a regular Si-Si bond with added F near the interface of SiO2 on Si(001) (model 2), 1.9 Å into the Si from interface 1 by hybrid DFT (HSE06) (remark: one site in one model; a metastable level; this method missed its lab check) → thermodynamic charge-state transition energy (+1/0) from the top of the silicon valence band 1.06 eV
O vacancy with 2 F atoms added near the interface between Si4O5N2 and Si(001), at a depth of 0.3 Å in amorphous Si4O5N2 from interface 1 by HISS (remark: one site in one model; one charge is only metastable; its depth differs with its charge; the same calculation in HSE06 missed its lab check) → thermodynamic charge-state transition energy (+2/+1) from the top of the silicon valence band -0.20 eV, thermodynamic charge-state transition energy (+2/0) from the top of the silicon valence band -0.62 eV, thermodynamic charge-state transition energy (+1/0) from the top of the silicon valence band -1.04 eV
V_Si near the interface of HfO2-capped SiO2 on Si(110), 6.5 Å into the Si from interface 4, the lower (110) face of Si against SiO2, at a site bonded to 4 Si by TASK (remark: one site in one model; one charge is only metastable; a nearby site is lower; a lower state of another sort isn't counted; the same calculation in HSE06 missed its lab check) → thermodynamic charge-state transition energy (+2/+1) from the top of the silicon valence band -0.47 eV, thermodynamic charge-state transition energy (+1/0) from the top of the silicon valence band -0.21 eV